## Sr$_{3}$Y$_{2}$O$_{6}$ (strontium yttrium oxide) [I4/mmm], in the Sr$_{3}$Sc$_{2}$O$_{6}$ lattice
r2SCAN results
remark: without LO-TO splitting
top optical phonon: 685 cm⁻¹

## ZrMoS$_{4}$ (zirconium molybdenum sulfide) [Pm]
r²SCAN+D3(BJ) results
remark: without LO-TO splitting
top optical phonon: 391 cm⁻¹

## YPt3P [P4mm]
PET-MAD-S 1.6 (machine-learned potential) results
remark: without LO-TO splitting
top optical phonon: 431 cm⁻¹

## Li$_{3}$InAl$_{2}$Se$_{6}$ (lithium indium aluminum selenide) [I$\bar{4}$]
r2SCAN results
remark: without LO-TO splitting
top optical phonon: 400 cm⁻¹

## Mg-Sc-Au-Pt compound MgScAuPt [P4mm]
PET-MAD-S 1.6 (machine-learned potential) results
remark: without LO-TO splitting
top optical phonon: 284 cm⁻¹

## CsNaIn2Br4 [P2/m]
r2SCAN results
remark: without LO-TO splitting
top optical phonon: 126 cm⁻¹

## Ca$_{2}$FeO$_{2}$F$_{2}$ [I4/mmm]
r2SCAN results
remark: without LO-TO splitting
top optical phonon: 590 cm⁻¹

## La$_{4}$Al$_{2}$O (lanthanum aluminum oxide) [I4/mmm]
HSE03 results
remark: without LO-TO splitting
top optical phonon: 351 cm⁻¹